First-principles data

## tetragonal ordered Sc₀.₄In₀.₂Al₀.₄N (I4mm, No. 107), Ti dopant on a Sc site (site 2 of 2), substituted fraction x = 1/10
HSE results
remark: doubtful
total spin moment ms of the cell: 0.000 μ_B
maximum spin magnetic moment on a single atom: 0.000 μ_B

## orthorhombic Bi₂OS₂ (Cmme, No. 67), Si dopant on a S site (4-fold site), substituted fraction x = 1/12
rVV10 results
remark: doubtful: the moment doesn't fit the electron count, so bands are partly filled on this k-mesh
total spin moment ms of the cell: 1.319 μ_B
maximum spin magnetic moment on a single atom: 0.479 μ_B

## monoclinic potassium cadmium lead oxide (K₂CdPbO₄) (P2/m, No. 10), neutral K monovacancy (site 1 of 2), 32-atom supercell
AM05 results
total spin moment ms of the cell: 0.999 μ_B
maximum spin magnetic moment on a single atom: 0.123 μ_B

## tetragonal ordered Mg₀.₂₅Cd₀.₂₅Zn₀.₅O (I4̄2m, No. 121), neutral Cd monovacancy, 32-atom supercell
r2SCAN+SOC results
total spin moment ms of the cell: 2 μ_B
maximum spin magnetic moment on a single atom: 0.411 μ_B
largest single-atom μ_orb (magnitude): 0.001 μ_B